Simulation summary

- CuPt-ordered InGaSb2 (R3m), +2% uniaxial strain along [0001], other dimensions held: r2SCAN meta-GGA computed band gap Eg 0.0 eV; vs experimental value: unstrained Ga0.5In0.5Sb (alloy, F-43m): band gap 0.34 eV
- hafnium zirconium titanium silicide Hf2Zr3Ti3Si8 (Pmm2, #25), under an applied pressure of 12 GPa: optB88-vdW computed band gap Eg 0.0 eV